{"compound": "methylated amorphous SiO2 with 2.8 Si-CH3/nm² and 1.4 OH/nm² (model of SiOCH)", "system": "bis(cyclopentadienyl)ruthenium adsorbed, 1.45 nm² cell, gas at 10 Pa", "method": "transition-state theory on rev-vdW-DF2//r2SCAN+rVV10", "remark": "not checked against measurements; one patch of a glass that a learned potential made; the slab may have a lower form", "log10 of the equilibrium fractional coverage by the intact molecule at 250 °C, ignoring reactions": -7.2}
{"compound": "amorphous Si3N4 with 4.3 NH2 and 4.3 NH per nm²", "system": "MoO2Cl2 adsorbed on a full inhibitor layer of methanesulfonic acid (bound by MeSO3H + NH2* → CH3SO3* + NH3; 3.4 per nm²), 1.16 nm² cell, gas at 10 Pa", "method": "transition-state theory on ωB97M-V//r2SCAN+rVV10", "remark": "not checked against measurements; one patch of a glass that a learned potential made; the slab has a lower form; with estimated vibrations", "log10 of the equilibrium fractional coverage by the intact molecule at 400 °C, ignoring reactions": -7.2}
{"compound": "Ru (0001), bare", "system": "(cyclopentadienyl)tris(dimethylamido)hafnium adsorbed on a full inhibitor layer of 2,2,6,6-tetramethyl-3,5-heptanedione (enol) (bound by Hthd → C11H19O2* + ½ H2; 1.9 per nm²), less one molecule per cell,, 1.57 nm² cell, gas at 10 Pa", "method": "transition-state theory on rev-vdW-DF2//r2SCAN+rVV10", "remark": "not checked against measurements; with estimated vibrations", "log10 of the equilibrium fractional coverage by the intact molecule at 250 °C, ignoring reactions": -0.9}
{"compound": "W (110), bare", "system": "pentakis(dimethylamido)tantalum adsorbed on a full inhibitor layer of acetylacetone (enol) (bound by Hacac → C5H7O2* + ½ H2; 2.7 per nm²), 1.48 nm² cell, gas at 10 Pa", "method": "transition-state theory on optB88-vdW//r2SCAN+rVV10", "remark": "not checked against measurements; with estimated vibrations", "log10 of the equilibrium fractional coverage by the intact molecule at 250 °C, ignoring reactions": -7.1}